First-principles data

Crystal; System; Functional; Remark; Distance from the impinging particle to its closest neighbor after 39.1 fs of simulation time [Å]; Distance from the impinging particle to its closest neighbor after 40.9 fs of simulation time [Å]; Distance from the impinging particle to its closest neighbor after 58.5 fs of simulation time [Å]; Distance from the impinging particle to its closest neighbor after 102.2 fs of simulation time [Å]; Distance from the impinging particle to its closest neighbor after 138.3 fs of simulation time [Å]; Distance from the impinging particle to its closest neighbor after 161.5 fs of simulation time [Å]
clean Ge(100)-p(2×2) with buckled dimers; one impact of a neutral 25 eV Ar atom, incident along the normal, on a line that passes 0.78 Å from Ge 3.0 Å below the top and 1.28 Å from Ge 4.4 Å below the top, slab at 0 K, depths below the host's highest atom, negative above it; r2SCAN molecular dynamics; one trajectory, not a mean; 1.70; 1.67; 2.21; 2.95; 3.17; 4.00